Calculated properties

## clean Ir(111) single-crystal surface, ordered monolayer of the amine C12H27N (R-NH2 → RNH2*, R = dodecyl), molecular coverage 3.93 nm⁻², 1 per periodic cell
optB88-vdW on rev-vdW-DF2 geometries results
remark: not checked against measurements; noisy by about 0.05 eV
work function of the surface without the monolayer: 5.76 eV